Calculated properties

We ran r²SCAN+rVV10 on MnIn2SbSe6 (space group C2/c) and found that its minimum Mn–Se interatomic distance is 2.55 Å, its minimum In–Se interatomic distance is 2.57 Å and its minimum Sb–Se interatomic distance is 2.76 Å. When Cs$_{2}$NaCmI$_{6}$ (space group #225) is calculated with r²SCAN+rVV10, the Cm–I nearest-neighbor distance is 3.04 Å, the minimum Na–I interatomic distance is 3.06 Å and the minimum Cs–I interatomic distance is 4.31 Å. We ran r²SCAN on La$_{2}$RhPt$_{3}$Sn$_{4}$ (space group #115) and found that its minimum Pt–Sn interatomic distance is 2.62 Å, its minimum Rh–Sn interatomic distance is 2.65 Å and its minimum La–Rh interatomic distance is 3.49 Å. When ZnScInO$_{4}$ (space group #74) is calculated with r²SCAN, the minimum Zn–O interatomic distance is 2.01 Å, the minimum Sc–O interatomic distance is 2.12 Å and the minimum In–O interatomic distance is 2.17 Å.